Relaxed structures from a DFT study of Mo on Bi's site in BiSbTe3 (P2/m)

They can include metastable forms and reference structures, such as a clean host or a free molecule. Learned potentials proposed many of the starting structures, and made any amorphous part.

A periodic cell (Bi9MoSb10Te30, charge +3), relaxed in HSE06:
50
Lattice="-7.5259 8.6777 0.0044 5.0161 4.3389 10.3884 2.5098 8.6777 -10.3928" pbc="T T T"
Sb 1.277 10.808 -8.385
Bi -2.504 13.014 -8.412
Te -3.668 15.472 -6.978
Te 0.109 12.968 -6.758
Te 0.096 8.662 -6.723
Te -1.208 6.518 -3.711
Te 2.456 8.675 -3.699
Te -1.195 10.841 -3.715
Te 2.465 13.049 -3.657
Te -1.201 15.139 -3.703
Te -5.138 12.97 -3.609
Bi 4.991 12.968 -2.06
Sb 1.245 6.511 -1.965
Bi -2.47 8.671 -2.032
Sb -6.258 10.792 -2.008
Sb 1.252 10.802 -2.003
Bi -2.488 13.017 -2.034
Bi -2.505 17.345 -2.019
Sb 1.232 15.182 -1.94
Te -0.022 4.396 0.032
Te 3.758 6.492 0.031
Te 0.001 8.686 -0.002
Te 3.784 10.858 0.016
Te -0.009 12.959 0.036
Te 0.01 17.348 0.009
Te 3.769 15.181 0.055
Te -3.915 6.711 0.156
Te -7.282 8.682 0.241
Te -3.882 10.63 0.189
Mo -5.037 8.68 1.831
Sb -1.272 6.438 1.929
Bi 2.569 4.353 1.994
Bi 2.472 8.692 2.03
Sb -1.263 10.907 1.988
Sb 6.257 10.874 1.987
Sb -1.225 15.236 2.023
Bi 2.473 13.031 2.052
Te -2.812 8.662 3.347
Te 1.387 1.884 3.437
Te 1.158 6.486 3.67
Te 5.127 8.724 3.673
Te 1.124 10.832 3.729
Te -2.429 13.014 3.686
Te 1.214 15.226 3.735
Te 3.836 6.545 6.702
Te -3.694 10.823 6.66
Te -0.085 13.055 6.701
Te -0.114 8.681 6.776
Bi 2.56 8.672 8.384
Sb -1.256 10.838 8.358

A periodic cell (Bi9MoSb10Te30, charge +3), relaxed in HSE06:
50
Lattice="-7.5259 8.6777 0.0044 5.0161 4.3389 10.3884 2.5098 8.6777 -10.3928" pbc="T T T"
Sb 1.322 10.801 -8.375
Bi -2.533 13.038 -8.398
Te -3.686 15.424 -6.922
Te 0.124 12.991 -6.776
Te 0.103 8.669 -6.72
Te -1.185 6.52 -3.714
Te 2.45 8.672 -3.69
Te -1.182 10.853 -3.722
Te 2.458 13.033 -3.674
Te -1.198 15.135 -3.704
Te -5.117 12.983 -3.625
Bi 4.972 12.98 -2.059
Sb 1.268 6.516 -1.97
Bi -2.46 8.67 -2.022
Sb -6.262 10.814 -2.033
Sb 1.258 10.8 -2.008
Bi -2.48 13.018 -2.031
Bi -2.51 17.338 -2.015
Sb 1.231 15.178 -1.942
Te 3.76 6.5 0.003
Te 0.004 8.685 -0.008
Te 3.78 10.852 0.005
Te 0.002 12.958 0.04
Te 3.796 15.173 0.026
Te 0.01 17.348 0.012
Te -0.042 4.412 0.056
Te -3.875 6.678 0.128
Te -7.317 8.667 0.225
Te -3.868 10.677 0.154
Mo -5.036 8.678 1.8
Sb -1.285 6.484 1.942
Bi 2.54 4.322 2.031
Bi 2.475 8.681 2.039
Sb -1.287 10.905 2.004
Sb 6.29 10.872 2.018
Bi 2.462 13.037 2.038
Sb -1.232 15.232 2.027
Te -2.781 8.673 3.37
Te 1.367 1.915 3.495
Te 1.137 6.494 3.702
Te 5.11 8.691 3.687
Te 1.135 10.836 3.727
Te -2.431 12.996 3.7
Te 1.193 15.21 3.741
Te 3.822 6.543 6.664
Te -3.698 10.821 6.651
Te -0.093 13.056 6.711
Te -0.11 8.681 6.755
Sb -1.26 10.827 8.333
Bi 2.552 8.662 8.365

A periodic cell (Bi9MoSb10Te30, charge +2, net moment 1 μB), relaxed in HSE06:
50
Lattice="-7.5259 8.6777 0.0044 5.0161 4.3389 10.3884 2.5098 8.6777 -10.3928" pbc="T T T"
Sb 1.315 10.824 -8.374
Bi -2.531 13.046 -8.38
Te -3.68 15.433 -6.931
Te 0.099 8.667 -6.728
Te 0.114 12.983 -6.738
Te -1.188 6.516 -3.723
Te 2.432 8.665 -3.678
Te -1.191 10.854 -3.732
Te 2.463 13.03 -3.674
Te -1.201 15.142 -3.697
Te -5.135 12.978 -3.614
Bi 4.97 12.984 -2.053
Sb 1.247 6.511 -1.958
Bi -2.467 8.672 -2.03
Sb -6.259 10.809 -2.009
Sb 1.253 10.799 -1.998
Bi -2.477 13.021 -2.032
Bi -2.514 17.336 -2.001
Sb 1.248 15.171 -1.917
Te -0.011 4.357 0.024
Te 0.003 8.679 -0.002
Te 3.775 10.852 0.004
Te 0.008 13 0.011
Te -3.757 15.185 0.009
Te 3.781 15.181 0.015
Te 0.017 17.342 0.01
Te -3.877 6.676 0.118
Te -3.866 10.678 0.142
Te -7.333 8.68 0.211
Mo -5.042 8.676 1.761
Bi 2.508 4.321 2.021
Sb -1.293 6.474 1.972
Bi 2.468 8.677 2.042
Sb -1.285 10.878 2.009
Sb 6.284 10.877 2.016
Bi 2.469 13.045 2.035
Sb -1.237 15.213 2.007
Te -2.768 8.669 3.377
Te 1.375 1.914 3.483
Te 1.143 6.499 3.719
Te 5.124 8.693 3.668
Te 1.144 10.836 3.726
Te -2.437 12.999 3.68
Te 1.195 15.21 3.74
Te 3.826 6.538 6.667
Te -3.683 10.833 6.666
Te -0.079 13.045 6.704
Te -0.1 8.709 6.765
Bi 2.566 8.661 8.362
Sb -1.246 10.84 8.351

A periodic cell (Bi9MoSb10Te30, charge +1, net moment 2 μB), relaxed in HSE06:
50
Lattice="-7.5259 8.6777 0.0044 5.0161 4.3389 10.3884 2.5098 8.6777 -10.3928" pbc="T T T"
Sb 1.315 10.828 -8.398
Bi -2.509 13.053 -8.373
Te -3.689 15.435 -6.924
Te 0.096 8.661 -6.726
Te 0.105 13.007 -6.722
Te -1.205 6.506 -3.72
Te 2.425 8.669 -3.679
Te -1.199 10.85 -3.731
Te 2.469 13.017 -3.662
Te -1.208 15.149 -3.694
Te -5.12 12.995 -3.637
Bi 5 12.971 -2.059
Sb 1.245 6.49 -1.981
Bi -2.491 8.67 -2.029
Sb -6.286 10.829 -1.965
Sb 1.246 10.795 -1.99
Bi -2.487 13.022 -2.045
Bi -2.503 17.326 -2.012
Sb 1.266 15.168 -1.924
Te 0.002 4.339 -0.007
Te 0.006 8.686 -0.006
Te 3.753 10.852 -0.005
Te 0.001 13.005 0.007
Te -3.757 15.182 0.007
Te 3.756 15.174 -0.007
Te 0.01 17.338 -0.01
Te -3.857 6.659 0.108
Te -7.355 8.677 0.141
Te -3.853 10.692 0.137
Mo -5.022 8.671 1.775
Bi 2.497 4.327 2.028
Sb -1.286 6.505 2
Bi 2.471 8.679 2.04
Sb -1.269 10.877 2.01
Sb 6.287 10.891 1.99
Bi 2.477 13.04 2.038
Sb -1.234 15.216 2.009
Te -2.739 8.673 3.406
Te 1.36 1.916 3.49
Te 1.161 6.499 3.745
Te 5.128 8.699 3.67
Te 1.163 10.832 3.739
Te -2.429 13.004 3.679
Te 1.2 15.215 3.742
Te 3.81 6.542 6.684
Te -3.682 10.825 6.665
Te -0.089 13.035 6.73
Te -0.091 8.691 6.759
Bi 2.533 8.662 8.362
Sb -1.259 10.832 8.391

A periodic cell (Bi9MoSb10Te30, net moment 3 μB), relaxed in HSE06:
50
Lattice="-7.5259 8.6777 0.0044 5.0161 4.3389 10.3884 2.5098 8.6777 -10.3928" pbc="T T T"
Sb 1.327 10.842 -8.407
Bi -2.505 13.057 -8.371
Te -3.672 15.437 -6.927
Te 0.113 8.663 -6.745
Te 0.111 13.012 -6.73
Te -1.208 6.506 -3.712
Te 2.426 8.672 -3.657
Te -1.209 10.844 -3.718
Te -1.206 15.136 -3.663
Te -5.108 13.03 -3.634
Te 2.469 13.003 -3.649
Sb 1.245 6.496 -1.978
Bi -2.5 8.67 -2.017
Sb -6.296 10.845 -1.977
Sb 1.249 10.804 -1.98
Bi -2.49 13.01 -2.022
Bi 5.002 12.974 -2.023
Bi -2.501 17.325 -1.989
Sb 1.267 15.16 -1.92
Te -0.003 4.334 -0.019
Te 0.002 8.687 0.001
Te 3.748 10.848 -0.005
Te 0.009 13.011 0.002
Te -3.758 15.182 0.01
Te 3.761 15.177 -0.004
Te 0.017 17.33 -0.004
Te -3.859 6.653 0.105
Te -7.374 8.678 0.109
Te -3.847 10.707 0.118
Mo -5.025 8.683 1.751
Bi 2.487 4.325 2.021
Sb -1.288 6.522 1.989
Bi 2.481 8.684 2.045
Sb -1.276 10.851 1.999
Sb 6.317 10.885 1.986
Bi 2.485 13.036 2.032
Sb -1.236 15.206 2.006
Te -2.736 8.676 3.409
Te 1.357 1.929 3.486
Te 1.161 6.507 3.728
Te 5.13 8.681 3.659
Te 1.177 10.836 3.737
Te -2.44 12.998 3.664
Te 1.202 15.212 3.734
Te 3.789 6.528 6.693
Te -3.691 10.826 6.687
Te -0.095 13.029 6.733
Te -0.1 8.68 6.751
Bi 2.518 8.659 8.355
Sb -1.262 10.834 8.39

A periodic cell (Bi9MoSb10Te30, charge -1), relaxed in HSE06:
50
Lattice="-7.5259 8.6777 0.0044 5.0161 4.3389 10.3884 2.5098 8.6777 -10.3928" pbc="T T T"
Sb 1.288 10.838 -8.402
Bi -2.5 13.04 -8.382
Te -3.656 15.459 -6.998
Te 0.114 8.667 -6.738
Te 0.095 13.004 -6.726
Te -1.222 6.503 -3.738
Te 2.415 8.687 -3.686
Te -1.235 10.848 -3.743
Te -5.13 13.043 -3.651
Te -1.228 15.122 -3.682
Te 2.475 12.993 -3.648
Sb 1.223 6.498 -2.011
Bi -2.528 8.682 -2.002
Sb 1.265 10.809 -1.994
Bi -2.53 12.982 -2.043
Bi 5.054 12.98 -2.014
Bi -2.491 17.297 -2.002
Sb -6.328 10.866 -1.895
Sb 1.275 15.14 -1.882
Te 0.013 4.312 -0.058
Te 3.753 6.523 -0.014
Te -0.013 8.681 -0.003
Te 3.716 10.837 -0.021
Te 0.007 13.028 -0.009
Te 3.738 15.174 -0.034
Te -0.009 17.311 0.002
Te -3.881 6.696 0.134
Te -7.358 8.7 0.11
Te -3.876 10.673 0.123
Mo -5.042 8.688 1.815
Bi 2.491 4.333 2.028
Sb -1.292 6.511 1.977
Bi 2.457 8.683 2.005
Sb -1.283 10.864 2.034
Sb 6.292 10.89 2.013
Bi 2.463 13.022 1.996
Sb -1.246 15.222 1.974
Te -2.788 8.645 3.301
Te 1.353 1.917 3.412
Te 5.125 8.696 3.65
Te 1.157 6.499 3.721
Te 1.168 10.837 3.73
Te -2.451 12.979 3.692
Te 1.193 15.21 3.706
Te 3.764 6.543 6.699
Te -0.111 8.689 6.739
Te -3.685 10.821 6.66
Te -0.102 13.006 6.736
Bi 2.487 8.697 8.361
Sb -1.248 10.852 8.363

A periodic cell (Bi9MoSb10Te30, charge -1, net moment 2 μB), relaxed in HSE06:
50
Lattice="-7.5259 8.6777 0.0044 5.0161 4.3389 10.3884 2.5098 8.6777 -10.3928" pbc="T T T"
Sb 1.318 10.838 -8.426
Bi -2.508 13.056 -8.382
Te -3.667 15.443 -6.937
Te 0.103 8.658 -6.758
Te 0.109 13.004 -6.749
Te -1.216 6.501 -3.723
Te 2.432 8.69 -3.654
Te -1.207 10.843 -3.731
Te -1.203 15.145 -3.662
Te -5.121 13.046 -3.632
Te 2.463 13.005 -3.641
Bi -2.497 13.009 -2.053
Sb 1.235 6.493 -1.981
Bi -2.506 8.677 -2.034
Sb 1.262 10.801 -1.977
Bi 4.992 12.981 -2.039
Bi -2.501 17.33 -1.993
Sb -6.312 10.85 -1.92
Sb 1.252 15.165 -1.873
Te -0.017 4.331 -0.044
Te 3.754 6.499 -0.009
Te -0.016 8.686 -0.007
Te 3.746 10.842 -0.01
Te -0.011 13.013 0
Te 3.761 15.176 -0.014
Te 0.003 17.32 0.004
Te -3.867 6.657 0.092
Te -7.366 8.691 0.1
Te -3.873 10.693 0.096
Mo -5.031 8.677 1.74
Bi 2.483 4.323 2.015
Sb -1.298 6.517 1.954
Bi 2.456 8.676 2.014
Sb -1.302 10.85 2.009
Sb 6.307 10.887 1.999
Bi 2.463 13.027 2.005
Sb -1.243 15.221 1.973
Te -2.748 8.653 3.381
Te 1.342 1.925 3.461
Te 5.118 8.689 3.634
Te 1.145 6.498 3.711
Te 1.149 10.83 3.719
Te -2.459 12.988 3.665
Te 1.194 15.213 3.714
Te 3.77 6.523 6.692
Te -3.71 10.822 6.674
Te -0.115 13.028 6.741
Te -0.135 8.685 6.759
Bi 2.495 8.668 8.33
Sb -1.275 10.853 8.369

A periodic cell (Bi9MoSb10Te30, charge -3), relaxed in HSE06:
50
Lattice="-7.5259 8.6777 0.0044 5.0161 4.3389 10.3884 2.5098 8.6777 -10.3928" pbc="T T T"
Sb 1.29 10.855 -8.37
Bi -2.58 13.048 -8.289
Te -3.581 15.481 -6.906
Te 0.132 8.666 -6.726
Te 0.114 12.996 -6.734
Te -1.249 6.482 -3.734
Te 2.426 8.711 -3.686
Te -1.169 10.875 -3.734
Te -5.084 13.119 -3.678
Te -1.197 15.14 -3.665
Te 2.512 13.007 -3.649
Bi -2.496 12.969 -2.067
Sb 1.244 6.46 -2.045
Bi -2.557 8.653 -1.998
Sb 1.312 10.805 -1.989
Bi 5.026 13.002 -1.975
Bi -2.483 17.27 -1.97
Sb -6.323 10.807 -1.86
Sb 1.305 15.149 -1.855
Te 0.005 4.31 -0.083
Te 3.76 6.534 -0.037
Te -0.026 8.707 0.007
Te 3.762 10.824 0.009
Te 0.008 13.039 0
Te 3.754 15.176 -0.021
Te 0.018 17.337 -0.021
Te -3.817 6.688 0.099
Te -7.31 8.72 0.065
Te -3.885 10.645 0.166
Mo -5.051 8.617 1.85
Sb -1.302 6.48 1.938
Sb -1.274 15.162 1.931
Bi 2.449 4.334 2.013
Bi 2.41 8.659 2.02
Sb -1.304 10.846 1.993
Bi 2.48 13.002 2
Sb 6.339 10.813 2.11
Te -2.831 8.617 3.299
Te 1.446 1.815 3.374
Te 5.119 8.678 3.639
Te -2.459 13.001 3.641
Te 1.139 6.485 3.734
Te 1.162 10.835 3.731
Te 1.189 15.189 3.719
Te 3.775 6.524 6.737
Te -0.151 8.693 6.737
Te -3.66 10.855 6.695
Te -0.116 13.01 6.752
Bi 2.45 8.688 8.381
Sb -1.296 10.845 8.395

A periodic cell (Bi9MoSb10Te30, charge -1, net moment 4 μB), relaxed in HSE06:
50
Lattice="-7.5259 8.6777 0.0044 5.0161 4.3389 10.3884 2.5098 8.6777 -10.3928" pbc="T T T"
Sb 1.322 10.846 -8.417
Bi -2.502 13.057 -8.374
Te -3.66 15.432 -6.929
Te 0.124 13 -6.751
Te 0.116 8.662 -6.745
Te -1.199 6.498 -3.713
Te -1.187 10.85 -3.719
Te -1.186 15.152 -3.658
Te 2.441 8.693 -3.647
Te -5.105 13.044 -3.628
Te 2.466 13.011 -3.644
Sb 1.253 6.487 -1.969
Bi -2.492 8.674 -2.027
Sb 1.274 10.808 -1.968
Bi -2.482 13.015 -2.025
Bi 4.992 12.989 -2.015
Bi -2.502 17.339 -1.976
Sb -6.294 10.836 -1.948
Sb 1.262 15.167 -1.881
Te -0.007 4.338 -0.027
Te -0.002 8.685 0.002
Te 3.757 10.844 0.012
Te 0.004 13.007 0.018
Te -3.76 15.177 0.011
Te 3.771 15.18 0.011
Te 0.019 17.334 0.011
Te -3.849 6.648 0.091
Te -7.367 8.681 0.092
Te -3.854 10.703 0.097
Mo -5.021 8.678 1.748
Sb -1.281 6.509 1.948
Bi 2.49 4.321 2.011
Bi 2.471 8.675 2.041
Sb -1.294 10.843 2.001
Sb 6.315 10.888 1.997
Bi 2.482 13.03 2.034
Sb -1.24 15.206 2
Te -2.728 8.651 3.386
Te 1.353 1.938 3.471
Te 5.13 8.684 3.648
Te 1.154 6.493 3.711
Te 1.157 10.829 3.729
Te -2.446 12.991 3.663
Te 1.208 15.218 3.73
Te 3.781 6.517 6.686
Te -3.699 10.828 6.691
Te -0.107 13.033 6.746
Te -0.131 8.678 6.768
Bi 2.5 8.665 8.346
Sb -1.277 10.845 8.407

A periodic cell (Bi9MoSb10Te30, charge -3, net moment 2 μB), relaxed in HSE06:
50
Lattice="-7.5259 8.6777 0.0044 5.0161 4.3389 10.3884 2.5098 8.6777 -10.3928" pbc="T T T"
Sb 1.297 10.884 -8.433
Bi -2.51 13.07 -8.385
Te -3.638 15.451 -6.923
Te 0.1 8.632 -6.761
Te 0.114 12.949 -6.77
Te -1.23 6.516 -3.735
Te -1.161 10.856 -3.706
Te 2.445 8.728 -3.628
Te -5.119 13.067 -3.611
Te 2.5 13.062 -3.59
Te -1.172 15.143 -3.634
Sb 1.231 6.453 -1.97
Bi -2.486 8.67 -2.044
Sb 1.29 10.76 -1.953
Bi -2.46 13.015 -2.014
Bi 5.023 12.972 -2.003
Bi -2.48 17.326 -1.976
Sb -6.295 10.832 -1.903
Sb 1.305 15.134 -1.823
Te -0.021 4.337 -0.037
Te 3.735 6.493 -0.016
Te -0.02 8.683 0.01
Te 3.774 10.836 0.019
Te -0.012 13 0.031
Te 3.806 15.188 0.018
Te 0.012 17.339 0.008
Te -3.847 6.646 0.074
Te -7.343 8.691 0.115
Te -3.858 10.688 0.1
Mo -4.999 8.663 1.747
Sb -1.291 6.547 1.935
Bi 2.475 4.301 2.004
Bi 2.449 8.679 2.02
Sb -1.282 10.878 1.98
Sb 6.309 10.905 1.992
Bi 2.49 13.044 2.012
Sb -1.254 15.222 1.977
Te -2.742 8.617 3.376
Te 1.381 1.904 3.451
Te 5.118 8.675 3.625
Te -2.456 12.991 3.643
Te 1.133 6.481 3.7
Te 1.141 10.826 3.713
Te 1.208 15.215 3.708
Te 3.778 6.524 6.698
Te -3.703 10.817 6.693
Te -0.148 8.708 6.801
Te -0.113 13.058 6.762
Bi 2.486 8.664 8.321
Sb -1.268 10.858 8.426

A periodic cell (Bi9MoSb10Te30, charge +3), relaxed in DD-RSH-CAM:
50
Lattice="-7.5259 8.6777 0.0044 5.0161 4.3389 10.3884 2.5098 8.6777 -10.3928" pbc="T T T"
Sb 1.276 10.808 -8.381
Bi -2.504 13.016 -8.395
Te -3.668 15.474 -6.954
Te 0.096 8.662 -6.697
Te 0.109 12.97 -6.731
Te -1.211 6.519 -3.741
Te 2.455 8.677 -3.73
Te -1.202 10.846 -3.744
Te 2.464 13.05 -3.686
Te -1.206 15.143 -3.736
Te -5.14 12.974 -3.633
Bi 4.998 12.971 -2.076
Sb 1.245 6.51 -1.976
Bi -2.475 8.673 -2.042
Sb -6.266 10.793 -2.012
Sb 1.254 10.809 -2.012
Bi -2.493 13.016 -2.046
Sb 1.23 15.18 -1.952
Bi -2.504 17.345 -2.036
Te -0.016 4.39 0.028
Te 3.761 6.494 0.032
Te 0.002 8.686 0.001
Te 3.779 10.86 0.014
Te -0.006 12.962 0.033
Te 0.009 17.35 0.007
Te 3.767 15.178 0.052
Te -3.918 6.709 0.162
Te -7.284 8.678 0.246
Te -3.878 10.631 0.196
Sb -1.268 6.443 1.939
Mo -5.034 8.68 1.851
Bi 2.566 4.351 2.008
Bi 2.477 8.69 2.047
Sb -1.257 10.903 1.995
Sb 6.257 10.87 1.994
Sb -1.226 15.232 2.031
Bi 2.475 13.028 2.067
Te -2.806 8.661 3.363
Te 1.391 1.881 3.461
Te 1.162 6.484 3.708
Te 5.127 8.717 3.705
Te -2.427 13.011 3.713
Te 1.132 10.827 3.765
Te 1.216 15.225 3.767
Te -3.696 10.821 6.623
Te 3.826 6.546 6.669
Te -0.108 8.68 6.749
Te -0.083 13.058 6.677
Sb -1.254 10.841 8.348
Bi 2.551 8.676 8.373

A periodic cell (Bi9MoSb10Te30, charge +3, net moment 2 μB), relaxed in DD-RSH-CAM:
50
Lattice="-7.5259 8.6777 0.0044 5.0161 4.3389 10.3884 2.5098 8.6777 -10.3928" pbc="T T T"
Te -4.852 17.351 -10.166
Sb 1.31 10.838 -8.358
Bi -2.536 13.037 -8.351
Te -3.697 15.417 -6.876
Te 0.103 8.677 -6.681
Te 0.09 13.001 -6.675
Te -1.176 6.523 -3.768
Te -1.196 10.862 -3.784
Te 2.439 8.664 -3.728
Te -5.122 12.986 -3.657
Te 2.461 13.015 -3.715
Te -1.204 15.158 -3.736
Bi -2.461 8.672 -2.054
Bi -2.478 13.023 -2.05
Bi 4.984 12.986 -2.084
Sb 1.256 6.495 -1.992
Sb -6.269 10.81 -2.034
Sb 1.258 10.796 -2.035
Sb 1.252 15.17 -1.956
Bi -2.507 17.348 -2.035
Te -0.008 4.346 0.019
Te 0.001 8.665 0.012
Te 3.755 10.847 -0.009
Te 0.014 13.006 0.012
Te -3.749 15.184 -0.001
Te 3.772 15.183 -0.008
Te 0.013 17.354 0.014
Te -3.875 6.66 0.127
Te -3.855 10.683 0.15
Mo -5.031 8.674 1.812
Bi 2.487 4.325 2.044
Sb -1.293 6.498 2.011
Sb -1.285 10.869 2.006
Sb 6.3 10.888 2.023
Sb -1.251 15.21 2.023
Bi 2.483 8.683 2.076
Bi 2.464 13.036 2.06
Te -2.735 8.679 3.429
Te 1.366 1.919 3.544
Te 5.115 8.672 3.718
Te -2.441 12.991 3.711
Te 1.152 6.487 3.782
Te 1.16 10.829 3.777
Te 1.183 15.198 3.784
Te 3.808 6.542 6.62
Te -3.686 10.84 6.6
Te -0.074 8.707 6.717
Te -0.066 13.048 6.661
Sb -1.242 10.838 8.324
Bi 2.542 8.665 8.354

A periodic cell (Bi9MoSb10Te30, charge +2, net moment 1 μB), relaxed in DD-RSH-CAM with forces of up to 0.11 eV/Å left:
50
Lattice="-7.5259 8.6777 0.0044 5.0161 4.3389 10.3884 2.5098 8.6777 -10.3928" pbc="T T T"
Sb 1.313 10.827 -8.38
Bi -2.525 13.047 -8.368
Te -3.684 15.433 -6.888
Te 0.097 8.67 -6.704
Te 0.106 12.985 -6.701
Te -1.192 6.518 -3.751
Te -1.206 10.855 -3.758
Te 2.434 8.673 -3.71
Te 2.469 13.029 -3.695
Te -1.208 15.148 -3.728
Te -5.126 12.99 -3.641
Bi 4.989 12.985 -2.065
Sb 1.251 6.512 -1.98
Bi -2.48 8.671 -2.029
Sb -6.271 10.804 -2.013
Sb 1.25 10.807 -2.01
Bi -2.488 13.017 -2.042
Bi -2.506 17.341 -2.027
Sb 1.246 15.171 -1.947
Te -0.011 4.352 0.018
Te 0.002 8.679 0.007
Te 3.765 10.854 0.003
Te 0.005 12.999 0.011
Te -3.755 15.187 0.008
Te 3.777 15.186 0.01
Te 0.01 17.344 0.012
Te -3.866 6.653 0.115
Te -3.855 10.691 0.137
Te -7.358 8.682 0.2
Mo -5.031 8.668 1.793
Bi 2.51 4.323 2.027
Sb -1.286 6.475 1.98
Sb -1.276 10.878 2.006
Sb 6.286 10.873 2.011
Bi 2.469 13.043 2.049
Sb -1.236 15.217 2.017
Bi 2.474 8.675 2.057
Te -2.758 8.672 3.422
Te 1.379 1.909 3.519
Te 5.119 8.686 3.705
Te -2.435 12.998 3.708
Te 1.153 6.49 3.761
Te 1.151 10.831 3.766
Te 1.196 15.214 3.776
Te 3.806 6.537 6.639
Te -3.689 10.837 6.624
Te -0.085 8.697 6.728
Te -0.068 13.043 6.677
Bi 2.55 8.667 8.348
Sb -1.245 10.838 8.347

A periodic cell (Bi9MoSb10Te30, charge +2, net moment 3 μB), relaxed in DD-RSH-CAM:
50
Lattice="-7.5259 8.6777 0.0044 5.0161 4.3389 10.3884 2.5098 8.6777 -10.3928" pbc="T T T"
Sb 1.309 10.833 -8.38
Bi -2.518 13.043 -8.345
Te -3.703 15.412 -6.88
Te 0.101 8.667 -6.681
Te 0.094 13.016 -6.683
Te -1.192 6.52 -3.768
Te -1.196 10.865 -3.78
Te 2.434 8.664 -3.721
Te -5.114 12.993 -3.678
Te 2.462 13.006 -3.703
Te -1.207 15.163 -3.729
Bi -2.478 8.676 -2.058
Bi -2.48 13.027 -2.061
Bi 5.001 12.975 -2.091
Sb 1.252 6.481 -2.003
Sb -6.289 10.835 -1.999
Sb 1.251 10.793 -2.013
Bi -2.499 17.337 -2.035
Sb 1.256 15.166 -1.937
Te 0 4.337 -0.011
Te 0.007 8.672 -0.012
Te 3.748 10.849 -0.014
Te 0.009 13.015 -0.005
Te -3.753 15.179 0.002
Te 3.763 15.176 -0.016
Te 0.011 17.349 -0.009
Te -3.855 6.653 0.12
Te -3.85 10.694 0.145
Te -7.373 8.66 0.155
Mo -5.027 8.671 1.805
Sb -1.285 6.514 2.025
Sb -1.275 10.855 2.028
Sb 6.302 10.902 2.007
Sb -1.243 15.215 2.024
Bi 2.484 4.326 2.055
Bi 2.485 8.686 2.082
Bi 2.473 13.033 2.064
Te 1.348 1.925 3.543
Te -2.718 8.678 3.45
Te 5.122 8.674 3.717
Te -2.432 12.995 3.708
Te 1.166 6.491 3.804
Te 1.175 10.826 3.797
Te 1.194 15.197 3.785
Te 3.796 6.549 6.625
Te -3.683 10.831 6.606
Te -0.078 8.709 6.719
Te -0.097 13.044 6.688
Bi 2.528 8.668 8.345
Sb -1.259 10.834 8.362

A periodic cell (Bi9MoSb10Te30, charge +1, net moment 2 μB), relaxed in DD-RSH-CAM:
50
Lattice="-7.5259 8.6777 0.0044 5.0161 4.3389 10.3884 2.5098 8.6777 -10.3928" pbc="T T T"
Sb 1.316 10.828 -8.393
Bi -2.509 13.051 -8.361
Te -3.687 15.433 -6.897
Te 0.097 8.662 -6.7
Te 0.103 13.004 -6.694
Te -1.208 6.507 -3.754
Te -1.204 10.853 -3.765
Te 2.425 8.671 -3.707
Te -5.12 13.002 -3.667
Te 2.465 13.016 -3.694
Te -1.209 15.152 -3.725
Bi -2.49 13.021 -2.054
Bi 5.003 12.974 -2.07
Sb 1.245 6.491 -1.988
Bi -2.494 8.671 -2.037
Sb -6.291 10.832 -1.971
Sb 1.246 10.8 -1.998
Bi -2.502 17.328 -2.024
Sb 1.265 15.168 -1.933
Te 0.002 4.339 -0.008
Te 0.006 8.685 -0.004
Te 3.752 10.851 -0.005
Te 0 13.006 0.006
Te -3.756 15.181 0.008
Te 3.758 15.176 -0.006
Te 0.011 17.339 -0.009
Te -3.858 6.652 0.109
Te -7.363 8.673 0.141
Te -3.848 10.699 0.138
Mo -5.02 8.672 1.79
Bi 2.498 4.326 2.039
Sb -1.284 6.506 2.008
Sb -1.266 10.871 2.016
Sb 6.29 10.886 1.996
Bi 2.478 13.038 2.049
Sb -1.234 15.214 2.014
Bi 2.475 8.679 2.054
Te -2.734 8.673 3.435
Te 1.365 1.916 3.523
Te 5.125 8.692 3.7
Te -2.428 13.003 3.706
Te 1.167 6.497 3.78
Te 1.171 10.829 3.776
Te 1.204 15.215 3.775
Te 3.802 6.542 6.647
Te -3.686 10.824 6.627
Te -0.088 8.691 6.733
Te -0.09 13.038 6.702
Bi 2.528 8.665 8.354
Sb -1.26 10.835 8.386

A periodic cell (Bi9MoSb10Te30, net moment 3 μB), relaxed in DD-RSH-CAM:
50
Lattice="-7.5259 8.6777 0.0044 5.0161 4.3389 10.3884 2.5098 8.6777 -10.3928" pbc="T T T"
Sb 1.327 10.84 -8.403
Bi -2.504 13.055 -8.36
Te -3.67 15.44 -6.902
Te 0.113 8.661 -6.718
Te 0.111 13.008 -6.701
Te -1.214 10.845 -3.752
Te -1.211 6.506 -3.745
Te 2.426 8.675 -3.684
Te -5.11 13.034 -3.663
Te 2.464 13.004 -3.679
Te -1.207 15.139 -3.696
Sb 1.245 6.498 -1.982
Bi -2.503 8.671 -2.026
Sb -6.298 10.848 -1.982
Sb 1.247 10.809 -1.986
Bi -2.494 13.009 -2.031
Bi 5.005 12.976 -2.032
Bi -2.5 17.326 -2
Sb 1.265 15.162 -1.926
Te -0.004 4.335 -0.019
Te 0.001 8.687 0.003
Te 3.749 10.849 -0.003
Te 0.007 13.009 0.003
Te -3.757 15.18 0.011
Te 3.764 15.18 -0.002
Te 0.017 17.332 -0.003
Te -3.861 6.649 0.106
Te -7.377 8.675 0.111
Te -3.844 10.709 0.121
Mo -5.024 8.683 1.764
Bi 2.488 4.325 2.031
Sb -1.286 6.518 1.993
Sb -1.272 10.85 2.004
Sb 6.316 10.88 1.989
Bi 2.488 13.035 2.042
Sb -1.235 15.203 2.01
Bi 2.483 8.683 2.056
Te -2.736 8.676 3.43
Te 1.364 1.926 3.516
Te 5.13 8.68 3.688
Te -2.438 12.996 3.693
Te 1.164 6.505 3.763
Te 1.181 10.834 3.771
Te 1.206 15.213 3.768
Te 3.786 6.528 6.657
Te -0.102 8.678 6.724
Te -3.693 10.824 6.653
Te -0.097 13.032 6.704
Bi 2.514 8.662 8.345
Sb -1.262 10.836 8.387
